DFT results

At the r²SCAN level, Ba3CuFe2O8 [Pmmm, orthorhombic] (in the unit cell of Sr3Fe2CuO8) shows an average distance from each atom to its closest neighbor of 2.070 Å and an average distance from the Ba site to the atoms in its nearest-neighbour shell of 2.705 Å. According to GGA-PBEsol, Cu2Ga10MoW3 [P4/mmm, tetragonal] (in the unit cell of W3MoCu2Al10) has an average distance from each atom to its closest neighbor of 2.651 Å and an average Ga-site bond length (12 nearest neighbors) of 2.747 Å. According to HSE, Pb6S2SeTe3 [Pmmm, orthorhombic] ((001) biaxial strain, ε_∥ = +1.5%, ε_⊥ = 0) has an average distance from each atom to its closest neighbor of 3.158 Å, a shortest Pb nearest-neighbour distance of 3.129 Å and a longest Pb–X distance (X = first-shell neighbor) of 3.239 Å. At the r²SCAN level, BCSc6 [P2/m, monoclinic] ((001) biaxial strain, ε_∥ = +1.6%, ε_⊥ = 0) shows an average distance from each atom to its closest neighbor of 2.560 Å, a shortest B nearest-neighbour distance of 2.415 Å and a longest B–X distance (X = first-shell neighbor) of 2.423 Å. According to GGA-PBEsol, CrF6Ge [R-3m, rhombohedral] (in the unit cell of GeWF6) has an average distance from each atom to its closest neighbor of 1.891 Å and an average Cr-site bond length (6 nearest neighbors) of 2.127 Å. According to r²SCAN, NTi2Zn [R-3m, rhombohedral] (+2.4% [1-100] uniaxial strain, lateral dimensions fixed) has an average distance from each atom to its closest neighbor of 2.258 Å, a shortest Ti nearest-neighbour distance of 2.075 Å and a longest Ti–X distance (X = first-shell neighbor) of 2.107 Å. According to r²SCAN, CdCu4Zr [F-43m, cubic] (in the unit cell of ZrCu4Zn) has an average distance from each atom to its closest neighbor of 2.569 Å and an average Cd-site bond length (16 nearest neighbors) of 2.883 Å. According to r²SCAN, N5Sc4Zr [I4/m, tetragonal] ((100) biaxial strain, ε_∥ = +1%, ε_⊥ = 0) has an average distance from each atom to its closest neighbor of 2.252 Å, a shortest N nearest-neighbour distance of 2.247 Å and a longest N–X distance (X = first-shell neighbor) of 2.289 Å. According to r²SCAN, AlRuTi [Amm2, orthorhombic] (+3% [001] uniaxial strain, lateral dimensions fixed) has an average distance from each atom to its closest neighbor of 2.587 Å, a shortest Ti nearest-neighbour distance of 2.656 Å and a longest Ti–X distance (X = first-shell neighbor) of 3.199 Å. According to GGA-PBEsol, Al5CoNi4 [P3m1, trigonal] ((0001) biaxial strain, ε_∥ = -3.6%, ε_⊥ = 0) has an average distance from each atom to its closest neighbor of 2.393 Å, a shortest Al nearest-neighbour distance of 2.378 Å and a longest Al–X distance (X = first-shell neighbor) of 2.751 Å. According to r²SCAN, AgIn5Ni3 [I-4m2, tetragonal] (in the unit cell of Au3AgIn5) has an average distance from each atom to its closest neighbor of 2.769 Å and an average Ni-site bond length (8 nearest neighbors) of 2.827 Å. At the GGA-PBEsol level, AsInSTe2 [Imm2, orthorhombic] (in the unit cell of InSbSTe2) shows an average distance from each atom to its closest neighbor of 2.813 Å and an average As-site bond length (6 nearest neighbors) of 2.901 Å. According to HSE, LaYTa2O8 [P2] (+3.6% shear strain between [010] and [001]) has an average distance from each atom to its closest neighbor of 1.987 Å, a shortest Y nearest-neighbour distance of 2.279 Å and a longest Y–X distance (X = first-shell neighbor) of 2.796 Å. According to HSE, RaAg2SiS4 [I222] (+2.4% shear strain between [010] and [001]) has an average distance from each atom to its closest neighbor of 2.373 Å, a shortest Ag nearest-neighbour distance of 2.524 Å and a longest Ag–X distance (X = first-shell neighbor) of 2.526 Å. According to GGA-PBEsol, C2Cr2Hf [R-3m, rhombohedral] (in the unit cell of HfW2C2) has an average distance from each atom to its closest neighbor of 2.066 Å and an average Cr-site bond length (3 nearest neighbors) of 1.998 Å. According to GGA-PBEsol, CaCu5-type Co5Y ([11-20], [1-100] shear strain component = +0.75%) has an average distance from each atom to its closest neighbor of 2.457 Å, a shortest Co nearest-neighbour distance of 2.388 Å and a longest Co–X distance (X = first-shell neighbor) of 2.422 Å. At the HSE level, Cl4Cu4I2KRb [Pm, monoclinic] ((100) biaxial strain, ε_∥ = +4.5%, ε_⊥ = 0) shows an average distance from each atom to its closest neighbor of 2.571 Å, a shortest Cu nearest-neighbour distance of 2.385 Å and a longest Cu–X distance (X = first-shell neighbor) of 2.868 Å. According to r²SCAN, CrFe3Li4O8 [P2/m, monoclinic] ((001) biaxial strain, ε_∥ = -2.4%, ε_⊥ = 0) has an average distance from each atom to its closest neighbor of 2.017 Å, a shortest Li nearest-neighbour distance of 2.074 Å and a longest Li–X distance (X = first-shell neighbor) of 2.107 Å. At the r²SCAN level, Ba2CdS3 [Pnma, orthorhombic] ([100], [001] shear strain component = +1.8%) shows an average distance from each atom to its closest neighbor of 2.757 Å, a shortest Cd nearest-neighbour distance of 2.528 Å and a longest Cd–X distance (X = first-shell neighbor) of 2.580 Å. According to GGA-PBEsol, BaMnO8Sb2 [C2/m, monoclinic] (120° spiral magnetic order) has an average distance from each atom to its closest neighbor of 1.942 Å. At the r²SCAN level, In3P2Sb [P31m, trigonal] (in the unit cell of In3As2Sb) shows an average distance from each atom to its closest neighbor of 2.657 Å and an average P-site bond length (4 nearest neighbors) of 2.649 Å. According to r2SCAN+D3(BJ), CH6F6N3As [R-3m, rhombohedral] (under an applied pressure of 4.5 GPa) (remark: doubtful: two programs disagree under rVV10) has an average distance from each atom to its closest neighbor of 1.323 Å, a shortest F nearest-neighbour distance of 1.731 Å and a longest F–X distance (X = first-shell neighbor) of 1.735 Å. According to r²SCAN, S7SeV2Zr2 [Cm, monoclinic] (in the unit cell of Zr2Sn2S7Se) has an average distance from each atom to its closest neighbor of 2.395 Å and an average V-site bond length (6 nearest neighbors) of 2.477 Å. According to GGA-PBEsol, anti-CdCl2-type Cs2O [R-3m] (+3% biaxial strain in the (0001) plane, other dimensions held) has an average distance from each atom to its closest neighbor of 2.857 Å, a shortest O nearest-neighbour distance of 2.857 Å and a longest O–X distance (X = first-shell neighbor) of 2.857 Å.